crystal, space group, system, theory, remark, volume [Å³/atom]
monoclinic Mg3Al4, C2/m, "biaxial ε_∥ = +1%, (001) plane", EAM (force field), doubtful: it relaxed to a cell whose proportions differ from the given one's by over 8%, 19.3